## Ga3InP4 in Cm
RPBE results
V/N: 23 A^3/atom